{"compound": "amorphous HfO2 with 6.7 OH/nm²", "system": "reaction Hf(NMe2)4 → HfC8H24N4(H)* (in which the surface's O-H bond parts, with what it took from the surface in brackets; Hf(NMe2)4 = tetrakis(dimethylamido)hafnium) at a full inhibitor layer of benzotriazole (bound by benzotriazole + OH* → C6H4N3* + H2O; 4.2 per nm²), in-plane cell area 1.19 nm², pressure of the gas 10 Pa", "method": "transition-state theory on HSE06-D3(BJ)//r2SCAN+rVV10", "remark": "not checked against measurements; a product has no bond to the surface, and might desorb; includes a rearrangement of the surface; one patch of a glass that a learned potential made; other bonds change too; the inhibitors move aside, over an unknown barrier; with estimated vibrations", "lg(r_net / s⁻¹) per site, competing pathways excluded, T = 150 °C": -27.0, "lg(r_net / s⁻¹) per site, competing pathways excluded, T = 250 °C": -22.9, "lg(r_net / s⁻¹) per site, competing pathways excluded, T = 350 °C": -20.1}
{"compound": "W(110) + (2×1)-O(3-fold hollow) at θ = 1/2", "system": "reaction [C4H9S]* + MoCl5 → Cl* + [C4H9S]MoCl4 at a full inhibitor layer of butanethiol (bound by BuSH → C4H9S* + ½ H2; 5.3 per nm²), in-plane cell area 1.70 nm², pressure of the gas 10 Pa", "method": "transition-state theory on r2SCAN+rVV10", "remark": "not checked against measurements; a higher saddle may lie on the way; an inhibitor lifts off the surface, over an unknown barrier; each molecule is taken to wait as the bound ion; from a constrained structure, not a true saddle; with estimated vibrations", "log10 of the rate constant of the reverse reaction in s⁻¹ at 400 °C": 0.3, "log10 of the reaction probability at 400 °C": -6.2}
{"compound": "clean (111) facet of Pt", "system": "reaction Ru(tmm)(CO)3 → C7H5O3Ru* + H* (by C-H scission; Ru(tmm)(CO)3 = tricarbonyl(trimethylenemethane)ruthenium) at a full inhibitor layer of pyridine (bound by pyridine → C5H4N* + ½ H2; 4.2 per nm²), less one molecule per cell,, in-plane cell area 1.67 nm², pressure of the gas 10 Pa", "method": "transition-state theory on rev-vdW-DF2//r2SCAN+rVV10", "remark": "not checked against measurements; from a constrained structure, not a true saddle; the inhibitors move aside, over an unknown barrier; the rate leaves out the wait in a deeper state, so may be far too fast; the top may be a constrained point on the way into the layer; with estimated vibrations", "lg(r_net / s⁻¹) per site, competing pathways excluded, T = 150 °C": -9.7, "lg(r_net / s⁻¹) per site, competing pathways excluded, T = 250 °C": -8.1, "lg(r_net / s⁻¹) per site, competing pathways excluded, T = 350 °C": -7.0}
{"compound": "amorphous MoO3 with 4.1 OH per nm² (a model of molybdenum's native oxide)", "system": "reaction Mo(PhEt)2 → Mo(PhEt)* + PhEt (Mo(PhEt)2 = bis(ethylbenzene)molybdenum), 1.46 nm² cell, gas at 10 Pa", "method": "transition-state theory on rev-vdW-DF2//r2SCAN+rVV10", "remark": "this method missed its lab check on sticking probabilities; a lower path may exist; an upper limit; from a constrained structure, not a true saddle; one patch of a glass that a learned potential made; the final products' energy is unknown; the product isn't quite the equation's; with estimated vibrations", "lg(r_net / s⁻¹) per site, competing pathways excluded, T = 150 °C": 2.1, "lg(r_net / s⁻¹) per site, competing pathways excluded, T = 250 °C": 3.8, "lg(r_net / s⁻¹) per site, competing pathways excluded, T = 350 °C": 4.1, "lg(r_net / s⁻¹) per site, competing pathways excluded, T = 450 °C": 4.0}
{"compound": "bare Ru(10-10)", "system": "reaction Ru(EtCp)2 → C14H17Ru* + H* (by C-H scission; Ru(EtCp)2 = bis(ethylcyclopentadienyl)ruthenium), 0.92 nm² cell", "method": "r2SCAN+rVV10", "remark": "not checked against measurements; its electronic state is in doubt; r2SCAN+rVV10's magnetism here may be an artefact", "reaction energy from the separated reactants to the adsorbed products [eV]": -4.17}
{"compound": "TiN(111), with a full layer of O in the places of the next N, and H on one O in three", "system": "reaction O-H* + Ru(C6H6)(chd) → O-Ru(chd)(C6H6·H)* (Ru(C6H6)(chd) = (benzene)(1,3-cyclohexadiene)ruthenium), 0.93 nm² cell", "method": "rev-vdW-DF2//r2SCAN+rVV10", "remark": "not checked against measurements", "reaction energy from the separated reactants to the adsorbed products [eV]": 0.86}
{"compound": "clean (111) face of CoSi2 exposing a Si-Co-Si triple layer", "system": "aniline adsorbed, 1.10 nm² supercell", "method": "rev-vdW-DF2//r2SCAN+rVV10", "remark": "not checked against measurements", "adsorption energy for molecular (undissociated) adsorption, negative if favourable [eV]": -1.04}
{"compound": "wurtzite-type CoO(0001) surface with a bridging OH coverage of 5.7 nm⁻² (model of the native oxide of Co)", "system": "reaction O-H* + Hf(NMe2)4 → O-Hf(NMe2)3* + HNMe2 (Hf(NMe2)4 = tetrakis(dimethylamido)hafnium) at a full inhibitor layer of 3-hexyne (bound by hexyne + H* → C6H11*; 2.8 per nm²), less one molecule per cell,, 1.40 nm² supercell", "method": "HSE06-D3(BJ)//r2SCAN+rVV10", "remark": "not checked against measurements; the top may be a constrained point on the way into the layer", "ΔE‡ relative to the separated reactants [eV]": -0.25}